| formula | space group | theory | result |
|---|---|---|---|
| Ba4Cu3SnO9 | Pm-3n | r2SCAN | cell volume per atom 14.9 Å3/atom |
| AgZnSi3P5 | P1 | HSEsol | cell volume per atom 18.8 Å3/atom |
| Re2ZnO8 | P-3m1 | HSE06 | calculated smallest direct gap 5.51 eV |
| Ir4Mn3 | I4/mmm | r2SCAN | cell volume per atom 13.7 Å3/atom |